Calculated properties

Cs2Li2SnO4 in C2/m
functional: DD-r2SCANH
calculated electronic band gap: 5.57 eV

CsKLi2S2 in P4mm
functional: r2SCAN
V/N: 24.5 Å³ per atom

BaTiF6 in R-3m, -1.2% axial strain in the [11-20] direction
functional: PBEsol
strain-induced change in total energy: 0.465 meV/atom
stress along the uniaxial loading direction (positive for tension): -0.888 GPa

NbCoGe in P63mc
functional: SevenNet-l3i5 (machine-learned potential)
ΔE_f: -0.42 eV atom⁻¹